Calculated properties

Within PBEsol, the neutral point defect Pd_i in Ir2PdPtSi4 (Pm) (32-atom cell) is found to have a maximum atomic displacement in the host lattice of 0.341 Å.
The neutral point defect Be_i in Be2Si2TaY (P-3m1) (24-atom cell) was studied in PBEsol, where its maximum atomic displacement in the host lattice equals 0.493 Å.
A neutral Li interstitial in InGaPSb (Pmm2) (32-atom cell) was studied in r2SCAN, where its maximum atomic displacement in the host lattice equals 0.149 Å.
The neutral point defect O_i in AlNbO4 (aluminum orthoniobate) (Pnc2) (48-atom cell) was studied in PBEsol, where its maximum atomic displacement in the host lattice equals 0.405 Å.